Simulation summary

* orthorhombic MnAs2 [I212121]: r2SCAN meta-GGA maximum local magnetic moment 4.24 μB, μ_0M_s 0.00 T, min(E_non-FM) − E_FM -85 meV per magnetic atom
* Li2Fe5O8 [P1]: r2SCAN+U maximum local magnetic moment 3.67 μB, μ_0M_s 0.25 T, min(E_non-FM) − E_FM -238 meV per magnetic atom
* monoclinic LiMn2F6 [C2/c]: DFT (PBE) maximum local magnetic moment 3.98 μB, μ_0M_s 0.00 T, min(E_non-FM) − E_FM -9.5 meV per magnetic atom
* rhombohedral KCu2Mo2Cl9 [R32]: r2SCAN meta-GGA maximum local magnetic moment 1.74 μB, μ_0M_s 0.00 T
* orthorhombic MnFeO2 [Pmc21]: r2SCAN+U maximum local magnetic moment 4.01 μB, μ_0M_s 0.23 T, min(E_non-FM) − E_FM -118 meV per magnetic atom
* monoclinic Li5Ni13O18 [C2/m]: r2SCAN+U (remark: the magnetic order is undecided) maximum local magnetic moment 1.67 μB, μ_0M_s 0.18 T, absolute spin polarisation at the Fermi level 95 %, min(E_non-FM) − E_FM -46 meV per magnetic atom
* Ce3U2O10 [C2/m]: r2SCAN+U maximum local magnetic moment 1.01 μB, μ_0M_s 0.23 T, absolute spin polarisation at the Fermi level 100 %, min(E_non-FM) − E_FM 6 meV per magnetic atom
* rhombohedral KNiPt3O8 [R-3m]: r2SCAN+U maximum local magnetic moment 1.51 μB, μ_0M_s 0.06 T, absolute spin polarisation at the Fermi level 100 %, min(E_non-FM) − E_FM 4 meV per magnetic atom